First-principles data

At the GGA-PBEsol level, Mg1 O2 Zn1 (Pmc2_1) shows an electron effective mass of 0.27 electron masses.
According to GGA-PBEsol, β-Sn3N4 (P63/m) has an elastic constant C44 of 33.38 GPa.